DFT results

monoclinic As1 In1 Se1 [C2/m] was studied in r2SCAN+rVV10, where its computed excess of a free layer's least direct gap over its band gap equals 0.08 eV, its depth of a free layer's highest filled level below the vacuum's equals 5.329 eV, its step in the vacuum level across a free layer equals 0.00 eV, its computed excess of a free layer's band gap over the crystal's equals 0.13 eV and its net moment of a free layer equals 0 μB per nm².

hexagonal phosphorus pentafluoride (PF5) [P63/mmc] was studied in r2SCAN+rVV10, where its bulk modulus equals 15 GPa.

The (213) surface of TaIr2Zn [I4/mmm] was studied in r2SCAN meta-GGA, where its work function equals 4.71 eV.

The (110) surface of RhPb2 [I4/mcm] was studied in r2SCAN meta-GGA, where its adsorption energy of whole H2O in r2SCAN equals -0.26 eV.

cubic magnesium polonide (MgPo) [F-43m] was studied in HSE06 hybrid DFT, where its computed band gap equals 1.89 eV.

Within r2SCAN meta-GGA, orthorhombic B1 Ga1 Nb4(111) surface [Cmcm] is found to have a surface energy of 2.28 J/m².

Within HSE06, as a correction to r2SCAN+rVV10, monoclinic Ag2 S3 Se1 Si1 Zn1(110) surface [Cm] (remark: from the mean of two faces 0.6 eV apart; about 0.7 eV more on a face of like energy) is found to have an ionisation energy by HSE06 of 6.09 eV and an electron affinity by HSE06 of 4.04 eV.

Within r2SCAN meta-GGA, tetragonal Al1 Pt8 [I4/mmm] is found to have a formation energy of -0.34 eV per atom.

Within r2SCAN meta-GGA, rhombohedral silicon monotelluride (SiTe) [R3m] is found to have a density of 5.10 g/cm³, an energy above competing phases of 366 meV/atom and a cohesive energy of 3.20 eV/atom.

A dilute Cd impurity in orthorhombic Ru5 Si3 [Pbam] was studied in r2SCAN meta-GGA, where its heat of solution of Cd equals 1.32 eV, its heat of solution of Cd at saturation equals 1.32 eV and its change of volume by one atom of Cd equals 6.7 Å³.

cubic Ba6 Mg23 [Fm-3m] was studied in r2SCAN meta-GGA (remark: the magnetic order is undecided), where its net magnetic moment equals 0.03 μB per atom.

Within HSEsol, tetragonal Ag8 Cu8 Os1 Se32 Sn7 Zn8 [I-4] is found to have a net magnetic moment of 0.00 μB per atom.

Within r2SCAN meta-GGA, the (110) surface of Ra3In2(PO4)4 [P21/c] (remark: may be polar) is found to have a surface energy of 0.81 J/m².

KCu2TaSe4 [Ama2] was studied in r2SCAN meta-GGA, where its shear modulus equals 10 GPa and its Young's modulus equals 26 GPa.

Within r2SCAN+U, at the ground state's structure, SrLa2Sc2O7 [I4/mmm] is found to have an estimated depth of Ce³⁺'s 5d level below the conduction band of -0.36 eV.

tetragonal As4 Ge2 Hg1 Zn1 [I-4] was studied in the study of doping limits (r2SCAN+rVV10, against HSE06's band edges), where its n-type doping limit below the conduction-band bottom equals -0.34 eV and its p-type doping limit above the valence-band top equals -0.01 eV.